DFT results

With MACE-MPA-0 (machine-learned potential), we obtain for Mo3Rh [Pm-3n] an average volume per atom of 15 A^3/atom.
With GGA-PBEsol, we obtain for a (110) film of CuAl5 (about 9 Å thick ({111} on the underlying cubic axes), with Ga for the outermost Al) a density of states N(E) averaged over approximately EF ± 0.2 eV of 0.394 states/eV per atom.